Calculated properties

## α-cristobalite SiO2(101) with 4.9 single silanols per nm², reaction O-SiH2(NHtBu)* + NH2 → O-SiH(NHtBu)* + NH3 (hydrogen abstraction by a radical; following O-H* + SiH2(NHtBu)2 → O-SiH2(NHtBu)* + tBuNH2; the grafted Si is bonded to one O of the surface), 1.63 nm² cell
transition-state theory on HSE06-D3(BJ)//r2SCAN+rVV10 with a CCSD(T) cluster correction results
remark: not checked against measurements; depends by tenths of an eV on whether the radical is hydrogen-bonded; depends on whether the radical takes a hydrogen bond
base-10 log of the elementary-step rate constant, in s⁻¹, from the adsorbed initial state at 300 °C: 8.2
base-10 log of the elementary-step rate constant, in s⁻¹, from the adsorbed initial state at 400 °C: 9.0

## adsorbed Co(CO)2 on CoAl(110) (mixed Al/Co termination, Al(CH3) precoverage 6.6 nm⁻²), A = 0.91 nm²
r2SCAN+rVV10//rev-vdW-DF2 results
remark: the same calculation in rev-vdW-DF2 missed its lab check on clean surfaces; the layer rearranges into a higher form than its reference, and a lower one may exist; an adsorbed state may be short-lived; the slab's lower magnetic state isn't used
E_form using solid Co and CH4, H2O and H2 gases as references: 3.03 eV